Simulation summary

When the P6₃mc phase of ZnO with 2.08% of its zinc atoms replaced by gallium (8.8×10²⁰ cm⁻³) (periodic array of neutral dopants, at the undoped r2SCAN lattice, site symmetry 3m) is calculated with r2SCAN meta-GGA (remark: not checked against measurements), the average bond length around Ga is 1.874 Å, the minimum nearest-neighbor bond length d<sub>min</sub> of Ga is 1.873 Å, the length of the longest bond between gallium and its nearest neighbours is 1.878 Å, the Ga off-centering distance is 0.01 Å and the average bond length of the replaced host atom before doping is 1.973 Å.

When the 3C polytype of SiC (F-43m) in which gallium substitutes for 0.926% of the silicon atoms (4.5×10²⁰ dopants per cm³) (periodic array of neutral dopants, at the undoped r2SCAN lattice, site symmetry -43m) is calculated with r2SCAN meta-GGA (remark: not checked against measurements), the average bond length around Ga is 2.000 Å, the Ga off-centering distance is 0.00 Å and the average bond length of the replaced host atom before doping is 1.887 Å.

When SiGe (F-43m) with 6.25% of the Si atoms replaced by Ga (1.5×10²¹ cm⁻³) (ordered alloy, periodic array of neutral dopants, at the undoped r2SCAN lattice, site symmetry -43m) is calculated with r2SCAN meta-GGA (remark: not checked against measurements), the average bond length around Ga is 2.423 Å, the Ga off-centering distance is 0.00 Å and the average bond length of the replaced host atom before doping is 2.402 Å.